[r2SCAN] Cs3TaSe4 (I-42m): hole conductivity effective mass (directional harmonic mean) = 2.343 m_0
[PBEsol] cubic zinc fluorotitanate (ZnTiF6) (Fm-3m, cubic) (remark: doubtful): hole conductivity effective mass (directional harmonic mean) = 1.196 m_0
[r2SCAN+rVV10] rhombohedral Be2Zn5S7 (R3m, rhombohedral), biaxial ε_∥ = +2%, (0001) plane: hole conductivity effective mass (directional harmonic mean) = 0.579 m_0, energy difference ΔE with respect to the unstrained lattice = 7.411 meV atom⁻¹, ⟨σ_∥⟩ (tension positive) = 3.217 GPa
[r2SCAN] scheelite-type barium molybdate(VI) (I4_1/a, tetragonal) (remark: doubtful): hole conductivity effective mass (directional harmonic mean) = 3.233 m_0
[r2SCAN+D3(BJ)] C16H24I4CuN2 (C2) (remark: doubtful): hole conductivity effective mass (directional harmonic mean) = 4.738 m_0
[r2SCAN+D3(BJ)] C10H10Br6IN2P (C2/m) (remark: doubtful): hole conductivity effective mass (directional harmonic mean) = 1.356 m_0
[MS1] orthorhombic BiCN2F (Cmcm, orthorhombic): hole conductivity effective mass (directional harmonic mean) = 0.607 m_0
[r2SCAN] 8H-carborundum (P6_3mc, hexagonal), (11-20) plane strained biaxially by -2.4%, remaining dimensions unchanged: hole conductivity effective mass (directional harmonic mean) = 0.578 m_0, energy difference ΔE with respect to the unstrained lattice = 23.48 meV atom⁻¹, ⟨σ_∥⟩ (tension positive) = -15.76 GPa [measured: unstrained SiC (α, hexagonal, P63mc): hole mass = 1 m_e]
[WC] Mg2GeTe4 (I-42m): hole conductivity effective mass (directional harmonic mean) = 0.927 m_0, Poisson's ratio from the Hill-averaged bulk and shear moduli = 0.366, polycrystalline P-wave velocity = 2.705 km/s, transverse wave speed c_T in a polycrystalline solid = 1.243 km/s, elastic Debye temperature θ_D = 129.2 K
[rev-vdW-DF2] trigonal Al6Se5S (P3m1, trigonal), biaxial ε_∥ = +3%, (0001) plane: hole conductivity effective mass (directional harmonic mean) = 0.372 m_0, energy difference ΔE with respect to the unstrained lattice = 14.32 meV atom⁻¹, ⟨σ_∥⟩ (tension positive) = 3.032 GPa
[PBEsol] rhombohedral SrMg2As2O8 (R-3, rhombohedral): hole conductivity effective mass (directional harmonic mean) = 2.804 m_0
[MGGAC] tetragonal Cu3Al3SiSe8 (P-4, tetragonal) (remark: doubtful): hole conductivity effective mass (directional harmonic mean) = 1.161 m_0